compound	symmetry	system	method	result
LiNbF<sub>3</sub>	P6<sub>3</sub>/mmc	-	PBEsol	electronic density of states near the Fermi level (within about 0.2 eV) 1.228 states/eV per atom; G<sub>H</sub> 6.74 GPa; E<sub>VRH</sub> 19.40 GPa; elastic stiffness constant C<sub>11</sub> 56.43 GPa; elastic stiffness constant C<sub>12</sub> 44.38 GPa; elastic stiffness constant C<sub>13</sub> 39.38 GPa
CaSbBr	Fmmm	-	LDA	electronic density of states near the Fermi level (within about 0.2 eV) 0.210 states/eV per atom
CaPd<sub>2</sub>P<sub>2</sub>	I4/mmm	in the CaPd<sub>2</sub>As<sub>2</sub> lattice	PBE	electronic density of states near the Fermi level (within about 0.2 eV) 0.451 states/eV per atom; ħω_p (directional average) 4.501 eV; ab-plane unscreened plasma frequency 3.880 eV; c-axis Drude plasma frequency 5.538 eV; mean ρ<sub>0</sub> × λ over crystal directions 14.26 10⁻¹⁶ Ω m²; resistivity–mean free path product in the basal plane 18.23 10⁻¹⁶ Ω m²
TaNbSe<sub>5</sub>	I4mm	-	PBEsol	electronic density of states near the Fermi level (within about 0.2 eV) 0.522 states/eV per atom